HSE12s+SOC predicts that a (110) film of TiMo$_2$ (roughly 11 angstroms thick) has a density of states within about 0.2 eV of the Fermi level of 0.716 states/eV per atom.

DFT-LDA gives the (100) surface of YTi2Ir2 (I4/mmm) (8.4 Å film) a density of states within about 0.2 eV of the Fermi level of 1.312 states/eV per atom.

TM predicts that Ti$_3$Ru$_2$Sn$_3$ (P$\bar{6}$2m, #189) has a density of states within about 0.2 eV of the Fermi level of 0.455 states/eV per atom.

mTASK predicts that the (0001) facet of La$_8$Ir$_3$ (R$\bar{3}$, #148) (8.1 Å slab) has a density of states within about 0.2 eV of the Fermi level of 0.495 states/eV per atom.

OFR2 gives the (0001) facet of Pd$_2$SnSe$_3$ (P$\bar{3}$m1, #164) (10.0 Å slab) a density of states within about 0.2 eV of the Fermi level of 0.629 states/eV per atom.

r2SCAN+D3(BJ) predicts that the (1 1 0) facet of Y$_4$TaN$_5$ (I4, #79) (21.1 Å slab) has a density of states within about 0.2 eV of the Fermi level of 0.321 states/eV per atom.

vdW-DF-cx gives Sc$_2$PtPd (Fm$\bar{3}$m, #225) a density of states within about 0.2 eV of the Fermi level of 0.676 states/eV per atom and a mean Fermi velocity of 5.625 10⁵ m/s.

HISS+SOC predicts that the (1 1 0) facet of MoPtPdNi (P4mm, #99) (5.7 Å slab) has a density of states within about 0.2 eV of the Fermi level of 0.503 states/eV per atom.

DFT (PBEsol) predicts that the (11$\bar{2}$0) facet of Ti$_2$In$_2$N (R$\bar{3}$m, #166) (9.4 Å slab) has a density of states within about 0.2 eV of the Fermi level of 0.557 states/eV per atom.

DFT (PBEsol) gives the (110) surface of TiVMoPt (F-43m) (8.7 Å film) a density of states within about 0.2 eV of the Fermi level of 0.933 states/eV per atom.

vdW-DF2 predicts that Li$_3$TbBi$_2$ (P$\bar{3}$m1, #164) has a density of states within about 0.2 eV of the Fermi level of 0.688 states/eV per atom, a spin polarisation near the Fermi level of -84.57 % and a largest spin moment on one atom of 5.598 μB.

r2SCAN meta-GGA gives the (10$\bar{1}$0) facet of MgZn2-type Mg$_2$Eu (10.8 Å slab) a density of states within about 0.2 eV of the Fermi level of 0.893 states/eV per atom, a spin polarisation near the Fermi level of 27.67 % and a largest spin moment on one atom of 7.228 μB.

r2SCAN meta-GGA predicts that the (1 0 0) facet of Mg$_2$InBi (Pmmn, #59) (8.0 Å slab) (remark: doubtful) has a density of states within about 0.2 eV of the Fermi level of 0.379 states/eV per atom.

PBEsol+SOC gives the (1 1 0) facet of TiMnFePt (F$\bar{4}$3m, #216) (4.2 Å slab) (remark: doubtful) a density of states within about 0.2 eV of the Fermi level of 1.130 states/eV per atom, a largest spin moment on one atom of 3.295 μB and a largest orbital moment on one atom, in size of 0.014 μB.

TM gives the (1 0 0) facet of TaVMo (P4/nmm, #129) (7.8 Å slab) a density of states within about 0.2 eV of the Fermi level of 0.889 states/eV per atom.

r2SCAN+D4 predicts that the (100) surface of SrZn2InGa (Imm2) (8.7 Å film) (remark: doubtful: the cell isn't fully relaxed) has a density of states within about 0.2 eV of the Fermi level of 0.404 states/eV per atom.

DFT (PBEsol) predicts that the (001) surface of Sc3Se2S (Immm) (5.7 Å film) has a density of states within about 0.2 eV of the Fermi level of 0.576 states/eV per atom.

DFT (PBEsol) gives the (0 1 0) facet of Y$_2$PdGe (Amm2, #38) (7.7 Å slab) a density of states within about 0.2 eV of the Fermi level of 0.815 states/eV per atom.

r2SCAN meta-GGA predicts that Ga$_2$SnBi$_2$ (I4/mmm, #139) has a density of states within about 0.2 eV of the Fermi level of 0.436 states/eV per atom.

r2SCAN+SOC gives the (11-20) surface of InGaAs2 (R-3m) (5.8 Å film) a density of states within about 0.2 eV of the Fermi level of 0.377 states/eV per atom.

HSE06 hybrid DFT gives the (11$\bar{2}$0) facet of PtAuAg$_2$ (P$\bar{6}$m2, #187) (8.4 Å slab) (remark: doubtful: differences from other cells or methods may come from unequal k-meshes, smearings or other settings) a density of states within about 0.2 eV of the Fermi level of 0.282 states/eV per atom.

DFT (PBEsol) gives the (010) surface of Sc6SiS5 (C2/m) (16.5 Å film) a density of states within about 0.2 eV of the Fermi level of 0.490 states/eV per atom.

WC predicts that the (1 0 0) facet of CaPd$_4$Bi$_2$ (P4$_2$/mnm, #136) (4.0 Å slab) has a density of states within about 0.2 eV of the Fermi level of 0.864 states/eV per atom.

mBEEF predicts that Ca3Ni2Ga4 (C2/m) has a density of states within about 0.2 eV of the Fermi level of 0.514 states/eV per atom.

HISS gives the (010) surface of TiTa (Cmmm) (8.0 Å film) a density of states within about 0.2 eV of the Fermi level of 0.945 states/eV per atom.

r2SCAN meta-GGA gives the (11-20) surface of MnCuGa (P-6m2) (4.1 Å film) a density of states within about 0.2 eV of the Fermi level of 0.605 states/eV per atom, a spin polarisation near the Fermi level of -54.63 % and a largest spin moment on one atom of 3.852 μB.

HSE06 hybrid DFT gives the (110) surface of Y2RuNi (P4/mmm) (7.1 Å film) a density of states within about 0.2 eV of the Fermi level of 0.634 states/eV per atom.

DFT (PBEsol) gives Hf$_5$NbRu$_4$ (P4/mmm, #123) a density of states within about 0.2 eV of the Fermi level of 0.463 states/eV per atom, a shear modulus (Hill average) of 92.99 GPa, a Young's modulus (Hill average) of 240.4 GPa, an elastic constant C11 of 356.2 GPa, an elastic constant C12 of 126.6 GPa and an elastic constant C13 of 117.7 GPa.

r2SCAN+SOC gives the (110) surface of Ta3Ag2 (I4/mmm) (7.1 Å film) a density of states within about 0.2 eV of the Fermi level of 0.658 states/eV per atom.

HSE06 hybrid DFT predicts that a (001) film of La$_4$GeSb (approximately 9 Å thick, indexed in the ordered unit cell, with As on the outermost Sb sites) has a density of states within about 0.2 eV of the Fermi level of 1.207 states/eV per atom.

MS-B86bl gives the (001) surface of NbCuTe2 (P21/m) (6.9 Å film) a density of states within about 0.2 eV of the Fermi level of 0.254 states/eV per atom.

r2SCAN meta-GGA predicts that the (10$\bar{1}$0) facet of BaCa$_3$Pd (P6$_3$/mmc, #194) (21.1 Å slab) (remark: doubtful) has a density of states within about 0.2 eV of the Fermi level of 0.910 states/eV per atom.